DFT results

Q: What does r²SCAN+rVV10 give for Cl-substituted rutile GeO₂(110) (initially bare, 1.9 O/nm² replaced, 2 Cl per O) (lateral cell area of 1.07 nm²) (remark: from a provisional projection; sensitive to the slab's thickness)?
A: The pre-modification mean ICOHP of the back bonds to O that survive, at surface Ge that becomes bonded to 1 added Cl is -5.55 eV and the post-modification mean ICOHP of surviving back bonds to O at surface Ge bonded to 1 added Cl is -5.51 eV.

Task: estimate the r²SCAN+rVV10 result for pristine hexagonal-phase La₂O₃(0001) slab after HF adsorption at 1.7 per nm² (lateral cell area of 1.20 nm²) (remark: a rebuilt layer, which a real surface needn't reach; from a provisional projection).
Answer: pre-modification mean ICOHP of the back bonds to O that survive, at surface La that becomes bonded to 1 added F -3.25 eV and post-modification mean ICOHP of surviving back bonds to O at surface La bonded to 1 added F -3.17 eV